Simulation summary

Formula & Space group & System & Method & c-axis lattice thermal conductivity at 150 K from the Boltzmann transport equation with r2SCAN [W m-1 K-1] \\
\hline
Ag3 Li1 O6 Si2 & Pca21, No. 29 & temperature: 150 & r²SCAN+rVV10 & 1.37 \\